Simulation summary

With B3LYP-D4/C-PCM with no outer waters, we obtain for [Hf(C2H5O2)(OH)(H2O)6]²⁺ in aqueous solution (dodecahedral, singlet, ligand bound by 1 alcohol O, protonated at alcohol O; ligand, in any protonation state: ethylene glycol) a bond length from Hf to the ligand's alcohol O of 1.973 Å, a length of the Hf–O(H) bond of 2.019 Å, a length of the shortest Hf–OH₂ bond of 2.299 Å and a d_max(Hf–OH2) of 2.423 Å.